Computed values

At the r2SCAN level, La2 Pd1 Rh2 (Immm) shows a (ρλ)_max (worst transport axis) of 60.4 ×10⁻¹⁶ Ω m².

At the r2SCAN level, Al1 B2 Y2 (Cmmm) shows a Bader partial charge averaged over Y sites of 1.52 e, a Bader partial charge averaged over Al sites of -0.77 e and a Bader partial charge averaged over B sites of -1.14 e.

According to r2SCAN+rVV10, IrNb3S8 (C2/c) has a B_0 of 46 GPa.

According to r2SCAN, Na4 S8 Ti1 Y3 (R-3m) has an energy separation to the next valence band of the same spin of 1.41 eV.